{"compound": "Si₃P₄", "space_group": "P31c", "method": "r2SCAN", "formation energy [eV per atom]": -0.04}
{"compound": "ordered In₁.₅Al₀.₅Se₃", "space_group": "R3", "method": "HSE06", "formation energy [eV per atom]": -0.65}
{"compound": "CuNiBi₂In₈", "space_group": "I4/mmm", "method": "HSE06", "formation energy [eV per atom]": -0.02}
{"compound": "ordered Ti₂In₀.₅Ga₀.₅", "space_group": "C2/m", "method": "HSE06", "formation energy [eV per atom]": -0.28}
{"compound": "Al₅N₂As₃", "space_group": "R3m", "method": "r2SCAN+SOC", "formation energy [eV per atom]": -0.57}
{"compound": "LaCuAlSi₂", "space_group": "I4̄m2", "method": "LDA+SOC", "remark": "doubtful: it includes the strain energy of another functional's geometry", "formation energy [eV per atom]": -0.52}
{"compound": "V₆CoPd", "space_group": "Pm3̄", "method": "HSE06", "formation energy [eV per atom]": -0.10}
{"compound": "ScAuTe2", "space_group": "R-3m", "method": "PBEsol", "formation energy [eV per atom]": -0.62}
{"compound": "Ga₂Al₅P₄Sb₃", "space_group": "R3m", "method": "PET-OMat-S (machine-learned potential)", "formation energy [eV per atom]": -0.31}
{"compound": "Nb₄SnC₂P", "space_group": "P6̄m2", "method": "r2SCAN", "formation energy [eV per atom]": -0.73}
{"compound": "H₅NCl₂", "space_group": "Imm2", "method": "RPA@r2SCAN", "formation energy [eV per atom]": -0.57}
{"compound": "In₃Al₃P₂Sb₄", "space_group": "P3m1", "method": "PET-MAD-S 1.6 (machine-learned potential)", "formation energy [eV per atom]": -0.27}